* α-cristobalite SiO<sub>2</sub>(101) slab bearing 4.9 single silanols (≡Si-OH) per square nanometer of surface, band of the O-H stretch of weakly hydrogen-bonded OH bonded to Si (the lower in wavenumber of 2 such; 2 modes per cell) at the reacting site before the step O-H* + HfBr4 → O-HfBr3* + HBr, A<sub>cell</sub> = 1.6 nm²: PBEsol (remark: such values missed their lab check in r2SCAN+rVV10) intensity-weighted band center in the harmonic approximation 3491 1/cm